[hybrid DFT (HSE06)] (110) tetragonal AgCu5Zn4 surface [P4/mmm], film thickness 4.2 Å (remark: doubtful: the cells may differ in a second way, such as a distortion that only some of them made, so their differences needn't come from the stated change): N(E) within ~0.2 eV of EF = 0.337 states/eV per atom
[BLYP+D3(BJ)] gallium monoselenide, substitutional S impurity at the Se site (site 1 of 3) in a sheet, 1 in every 18 substituted: conduction band minimum below the vacuum level = 3.32 eV
[r2SCAN-L] PdSeS [P3m1]: calculated Eg = 0.00 eV [expt.: PdSeS (PdS2 type): band gap 0.65 eV]
[HSEsol] tetragonal TiAgAl2 [P4/mmm], neutral Ti-on-Ag antisite, 32 atoms/cell: N(E) within ~0.4 eV of EF = 0.410 states/eV per atom
[DFT (r2SCAN)] tetragonal HfZrAu2Ge4 [P4mm], neutral Zr-site vacancy, 32-atom supercell, referenced to the pure elements: defect formation enthalpy ΔHf = 3.56 eV
[r2SCAN+rVV10] (001) tetragonal HfTiN2 surface [I41/amd], film thickness 4.4 Å: N(E) within ~0.2 eV of EF = 0.517 states/eV per atom
[HISS] TaV4Ga3 [Immm], (100) surface, 8.5 Å film (remark: doubtful: it includes the strain energy of another functional's geometry): surface energy per unit area = 2.33 J m-2
[DFT (r2SCAN)] (100) tetragonal TiTa surface [P4/nmm], film thickness 8.2 Å: avg. NN distance rNN = 2.748 Å, slab thickness between the outermost nuclei = 6.421 Å, minimum interatomic distance = 2.707 Å
[DFT (r2SCAN)] tetragonal YRhBC [P4/nmm], neutral C-on-B antisite, 32 atoms/cell: N(E) within ~0.4 eV of EF = 0.381 states/eV per atom
[DFT (LDA)] Hf3TaSe4Te4 [Cm], sheet, 2 layers: N(E) within ~0.2 eV of EF = 0.389 states/eV per atom
[HSEsol] monoclinic Ag3SiF7 [Cm] (remark: doubtful): calculated largest gap near EF = 2.757 eV
[hybrid DFT (HSE06)] tetragonal ScPt2Si2 [P4/nmm], substitutional Sb impurity at the Si site (4-fold site), 1 in every 16 substituted: substitutional energy = 1.41 eV
[DFT (r2SCAN)] tetragonal Ta4WRu3 [I4/mmm], neutral W-site vacancy, 32-atom supercell, referenced to the pure elements: defect formation enthalpy ΔHf = 1.72 eV
[DFT (LDA)] (010) orthorhombic dichromium boride surface, film thickness 3.6 Å (remark: doubtful: it includes the strain energy of another functional's geometry): surface energy per unit area = 3.93 J m-2
[DFT (r2SCAN)] In3Ga5N4As4 [P3m1]: formation energy per atom = -0.04 eV per atom
[DFT (r2SCAN)] (101) tetragonal WPt5Cu4 surface [P4/mmm], film thickness 10.9 Å: N(E) within ~0.2 eV of EF = 0.717 states/eV per atom
[HSE12s] C14 ZrV2: N(E) within ~0.4 eV of EF = 1.399 states/eV per atom
[hybrid DFT (HSE06)] SnC7 [P-43m]: mh* (harmonic average over directions) = 0.334 mₑ
[MS-B86bl] D022 niobium trialuminide, substitutional Sn impurity at the Al site (site 2 of 2), 1 in every 27 substituted: N(E) within ~0.4 eV of EF = 0.169 states/eV per atom
[SevenNet-0 (machine-learned potential)] monoclinic PdTe2O5 [C2/c], substitutional Se impurity at the Te site, 1 in every 8 substituted: substitutional energy = 0.75 eV
[hybrid DFT (HSE06)] rhombohedral PtAgBi6 [R-3], neutral Bi-on-Ag antisite, 32-atom supercell, referenced to the pure elements (remark: doubtful: it includes the strain energy of another functional's geometry): defect formation enthalpy ΔHf = 0.09 eV
[r2SCAN+D4] tetragonal FrLiPo [P4/nmm], neutral Fr-site vacancy, 24 atoms/cell: calculated largest gap near EF = 1.889 eV, calculated E_gap (HOMO-LUMO) = 0.000 eV
[DFT (LDA)] cubic Cu3AsSe4 [P-43m], substitutional P impurity at the Se site, 25% P substitution: N(E) within ~0.4 eV of EF = 0.455 states/eV per atom
[r2SCAN0] orthorhombic Rb2K2Cd2SnSi [Amm2] (remark: doubtful: it includes the strain energy of another functional's geometry): mixing energy relative to RbKCdSn and RbKCdSi in the Amm2 structure = 0.602 meV/atom
[BEEF-vdW] tetragonal Cu2ZnGeTe4 [I-42m]: calculated largest gap near EF = 0.349 eV, calculated E_gap (HOMO-LUMO) = 0.000 eV
[hybrid DFT (HSE06)] tetragonal Mg5GaSn [P4/mmm], substitutional Al impurity at the Ga site, 1 in every 8 substituted (remark: doubtful: it includes the strain energy of another functional's geometry): substitutional energy = 0.64 eV
[DFT (r2SCAN)] (11-20) rhombohedral Zr6AlO surface [R-3], film thickness 8.4 Å: WF = 3.59 eV
[DFT (r2SCAN)] tetragonal Ba4Ti3SnS12 [I4mm]: theoretical density = 4.232 g/cm³, avg. NN distance rNN = 2.538 Å, lattice parameter a = 9.661 Å, unit-cell parameter c = 10.06 Å, mean bond length at the Ti site for 6-fold coordination = 2.449 Å, mean bond length at the Sn site for 6-fold coordination = 2.520 Å
[HSE12] KNa2P [Pmmn], (100) surface, 4.9 Å film: ionisation energy = 2.83 eV
[PBEsol+D3(BJ)] (010) monoclinic Sr2AuIn3 surface [Cm], film thickness 4.9 Å (remark: doubtful: it includes the strain energy of another functional's geometry): surface energy per unit area = 1.10 J m-2
[DFT-PBEsol] LaMn2SiN [Cmcm], (100) surface, 3.8 Å film (remark: not the ground state): N(E) within ~0.2 eV of EF = 0.587 states/eV per atom, maximum atom-resolved spin moment = 1.783 μ_B
[DFT (r2SCAN)] trigonal Pb3Sn3SSe5 [P3m1], substitutional In impurity at the Sn site (site 2 of 3), 1 in every 12 substituted (remark: doubtful): substitutional energy = -0.05 eV